1. hexagonal Hf6CrSn2 (P-62m), (10-10)-plane biaxial strain: +3.6%: DFT (r2SCAN) computed band-gap energy 0.00 eV